First-principles data

We ran rVV10 on FePt2Co in Pmmm, no. 47 (remark: without LO-TO splitting) and found that its highest Γ-point phonon frequency is 222 cm⁻¹.
When CsRbPdC2 in P3m1, no. 156 is calculated with hybrid DFT (HSE06), the mass density is 4.075 g/cc, the mean nearest-neighbour (NN) spacing is 2.209 Å, the lattice parameter a is 5.571 Å, the lattice parameter c is 5.289 Å and the mean distance between the palladium site and the 2 closest atoms is 2.016 Å.
When CsKOsO4 in I-4, no. 82 is calculated with hybrid DFT (HSE06), the enthalpy of formation is -1.28 eV per atom.
When Sn2Ge5Se3Te4 in Cm, no. 8 (+2% equibiaxial strain in (100)) is calculated with SevenNet-l3i5 (machine-learned potential), the average volume per atom is 29.1 Å3/atom.